crystal, symmetry, case, functional, remark, result
"aqueous cleavage of the Ga-O bond of Ga(OH)2(H2O)-OIn(OH)2(H2O) (a cluster model of an oxide of In, Ga, Zn or Sn, such as IGZO or ITO) by F⁻", -, "3 further explicit waters, etchant at 1 mol/L, a path on which the metal first binds the new group", B3LYP-D4/C-PCM, "this method missed its lab check; the metal has fewer neighbors than in many solids, so may react far more easily than its film; the metal may hold too few waters; ωB97M-V's barriers on metals are below measured ones; forms with a further bridge, which can be much lower, were left out", Gibbs energy change at 25 °C on going from the structure at the foot of the ωB97M-V barrier to the one at its top 30.2 kJ mol⁻¹
clean α-Al2O3(0001), -, "C atom (bonded to 3 H and C; C-C 1.55 Å; one of 3 alike) of intact adsorbed W(NtBu)2(NMe2)2, coverage 0.73 per nm²", r2SCAN ΔSCF on r2SCAN+rVV10 geometries, "its lab check passed, but had no case like this", carbon 1s ionisation energy referred to the adsorbate-free surface's vacuum level after calibration against a single measured line 290.73 eV
gas-phase reaction B(CH2SiMe3)Cl2 → BCl2 + CH2SiMe3, -, -, PBE0-D3(BJ), not checked against measurements, "bond dissociation energy at 298 K (as an enthalpy) 443.3 kJ mol⁻¹; entropy of reaction, ΔS_rxn (T = 298 K, P = 1 bar) 201 J/(mol K)"
clean Au(111) single-crystal surface, -, "ordered monolayer of the phosphonic acid C6H7O3P (R-PO(OH)2 → RPO3H* + ½ H2, R = phenyl), 4.58 molecules per nm², 2 per cell", rev-vdW-DF2, this kind of calculation missed its lab check; such tilts were far too large; without the herringbone reconstruction, average tilt of the tails away from the perpendicular to the surface 14 degrees
diamond cubic silicon, -, "Sn–N complex (Sn(Si)–N(i)), charge 0, spin 1/2, about Cs symmetry, nucleus: Si with 3 Si at 2.34 to 2.37 Å and 1 Sn at 2.64 Å, 5.77 Å from the atom with the most spin", r2SCAN on HSE06 geometries, sensitive to the k-mesh; the isotropic part lacks core polarization, isotropic ²⁹Si hyperfine parameter A_iso -101 MHz; ²⁹Si anisotropic HFCC A_aniso (A∥ = A_iso + 2A_aniso) -8.93 MHz
water interstitial (H2O or 2 OH) in amorphous In-Ga-Zn oxide of atomic ratio In:Ga:Zn = 10:1:1, -, "at a site beside a void where it rests at charge 0 as two hydroxyls, with O bonded to In at 2.24 Å, In at 2.24 Å, In at 2.25 Å, and O bonded to Zn at 1.95 Å, In at 2.15 Å, Fermi level at the conduction band minimum, against water vapour", HISS, "a learned potential made the glass; not checked against measurements, and a related check on crystals missed; without dispersion; one site in one model", "E_form, charge state 0 -1.49 eV"
Al (aluminum), Fm-3m, "(111) cleavage with P replacing Al atoms at the fracture plane, 3.63 P per nm² or 1 per 4 primitive cells of the plane, neutral cell, cut between atomic planes 2.30 Å apart, with P in the crystal before cleaving", DFT (r2SCAN), -, net Bader charge of phosphorus -1.76 e; minimum P-Al distance 2.789 Å; out-of-plane expansion at the sheet -0.10 Å
TaC (tantalum monocarbide), Fm-3m, one N atom captured by the C monovacancy, PBEsol on rescaled r2SCAN geometries, not checked against measurements, common logarithm of the vacancy content per matrix atom that puts half of the N in N–vacancy complexes at 100 °C -70.7; common logarithm of the vacancy content per matrix atom that puts half of the N in N–vacancy complexes at 400 °C -39.1; common logarithm of the vacancy content per matrix atom that puts half of the N in N–vacancy complexes at 800 °C -24.6
Rh (rhodium metal), Fm-3m, "randomly distributed substitutional Al on Rh sites, 5.8 per 100 lattice sites", LDA on PBEsol geometries, -, Fermi-level DOS per atom 1.2 states/(eV atom)
α-Ta2C, P-3m1, r2SCAN structure, PBEsol + Boltzmann transport with a constant mean free path, the same calculation in r2SCAN missed its lab check, "ordinary R_H (B ∥ a, B → 0, 295 K) -16.0 ×10⁻¹⁰ m³/C; 295 K low-field ordinary Hall coefficient (B along c, electrons negative, holes positive) -13.2 ×10⁻¹⁰ m³/C; directionally averaged low-field Hall coefficient R_0 at T = 295 K -15.1 ×10⁻¹⁰ m³/C"
"SiO2(101) (α-cristobalite, 4.9 Si–CH3 nm⁻²)", -, "F atom (bonded to C of the surface) of reacted F2 (split into CH3F (with CH3 from the slab, with no bond to the surface) and F (on Si)), coverage 0.61 per nm²", r2SCAN ΔSCF on r2SCAN+rVV10 geometries, "its lab check passed, but had no case like this; other products may be lower", fluorine 1s ionisation energy referred to the adsorbate-free surface's vacuum level after calibration against a single measured line 691.45 eV
bare (110) face of NiAl, -, "surface Al atom (bonded to 6 Ni and 4 Al, and to O of the adsorbate; 0.1 Å above the adsorbate-free surface's top heavy atom; one of 2 alike) beside intact adsorbed Cr(CO)6, coverage 1.08 per nm²", r2SCAN ΔSCF on r2SCAN+rVV10 geometries, "its lab check passed, but had no case like this; at best metastable, as a reacted form is lower", E_B(Al 2p3/2) − E_B(substrate Al 2p3/2) 0.60 eV; initial-state Al 2p3/2 chemical shift referenced to the substrate signal 0.65 eV; screening component of the substrate-referenced aluminum 2p3/2 binding-energy shift -0.05 eV
tetragonal PbTiO3, P4mm, "F on O's site, on the 1b site with 1 Ti neighbours at a mean 1.76 Å, in the growth that favours it most, with chemical potentials relative to the elements of -3.84 eV for F and -2.69 eV for O", r2SCAN with HSE06 band edges, not checked against measurements, "defect formation energy ΔH_D,q (q = +1, E_F = E_V) -1.44 eV; defect formation enthalpy with the Fermi energy at midgap 0.09 eV"
Ir (iridium), Fm-3m, "substrate-free layer, 1.36 nm thick, parallel to the (110) plane, 10 atomic layers, 300 K, current along [1-10]", PBEsol on rescaled r2SCAN geometries, not checked against measurements, width-normalized ballistic conductance at ΔE_F = -0.2 eV 26.1 G₀/nm; width-normalized ballistic conductance at ΔE_F = -0.1 eV 27.0 G₀/nm; width-normalized ballistic conductance at ΔE_F = +0.1 eV 27.0 G₀/nm; width-normalized ballistic conductance at ΔE_F = +0.2 eV 28.2 G₀/nm
an extra Mg atom in amorphous sp²-bonded BN, -, "charge +2, mean over cells' lowest sites", DFT (r2SCAN), the glass is a bond-switching model, Q_B(Mg) 1.74 e; total spin moment of the cell 0 μB
amorphous In-Ga-Zn oxide (In:Ga:Zn = 2:1:3), -, "O atom (bonded to 2 In and 2 Zn; 3.97 Å from the defect) at an O vacancy (charge 0; the missing O was bonded to 2 In, 1 Ga and 1 Zn; nearest metals In at 1.9 Å, In at 2.2 Å, Ga at 2.4 Å, Zn at 3.0 Å and Zn at 3.4 Å)", HSE06 on r2SCAN geometries, such values missed their lab check; a learned potential made the glass; includes a lasting rearrangement of the glass, ¹⁷O QCC (C_Q) 3.79 MHz
"Co–Cl bond cleavage in adsorbed CoCl on Co(0001), leaving Co* and Cl*", -, -, rev-vdW-DF2, this method missed its lab check; the saddle has no imaginary mode on a rigid slab, activation energy (E_a) relative to the adsorbed reactant state 0.14 eV
Cl_Ti defect at a depth of 4.2 Å in Si-terminated C49-TiSi2(021), -, "axes a < c < b, Cl relaxes off the site", rev-vdW-DF2, this method missed its lab check on pure metals; the real surface would probably be partly covered by its own adatoms, "E_sub (Cl from HCl(g) − ½H2(g), Ti to Ti(s)) 6.04 eV"
MoN (molybdenum mononitride), Pnma, W at an interstitial site, optB86b-vdW on r2SCAN geometries, "not checked against measurements; the perfect host can distort, which makes this less sure; it pushes an atom of Mo off its site", solution energy of W relative to bulk W 8.61 eV
SiC, P63mc, "recoiling Si atom, 4H polytype, on one of the polytype's inequivalent sites, bonded to 4 C, 192-atom cell at 0 K, kicked about 3° off the line of one of its bonds, towards that neighbour, 3° from pointing at a bonded neighbour, 109° from the c axis, on a line that passes 0.1 Å from the C atom 1.9 Å ahead, one trajectory after a recoil of 22.6 eV", r2SCAN molecular dynamics, -, distance of the primary knock-on atom (PKA) from its initial position at 413.35 fs 0.20 Å
CH2CHCC adsorbed on the Al/Ir-terminated IrAl(110) surface, -, -, rev-vdW-DF2, -, net QTAIM charge on the adsorbate -1.16 e; adsorption-induced work function shift Δφ for a surface area of 1.02 nm² per adsorbate -0.49 eV; upper end of the adsorbate's harmonic vibrational spectrum 3035 cm^-1
WC-type tantalum mononitride, -, O at the N position, RPBE, a doubtful electronic state; not checked against measurements, lowest eigenvalue of the elastic dipole tensor (positive for lattice expansion) 0.0 eV; middle principal value of the elastic dipole tensor P_ij (positive = expands the crystal) 0.0 eV; largest eigenvalue of the defect force-dipole tensor (positive when the defect expands the lattice) 3.7 eV
beta-Si3N4 (0001) (clean surface), -, "O atom (in OH; bonded to H, and to Si of the surface; donating an H bond to N) of reacted acetic acid (split into C2H3O (on N and Si) and OH (on Si)), coverage 0.67 per nm²", r2SCAN on r2SCAN+rVV10 geometries, "the surface is metastable, as it has a lower form; other products may be lower", O Bader charge (ground state) -1.49 e; Bader charge of O with the core hole (hole charge included) -0.87 e; Bader electrons gained by the adsorbate upon core-hole creation (overestimates the charge transfer) 0.23
CCN* dissociation into CN* and C* on the Al/Rh-terminated RhAl(110) surface, -, -, r2SCAN+rVV10//rev-vdW-DF2, not checked against measurements, Δ_rE for separately adsorbed species 0.17 eV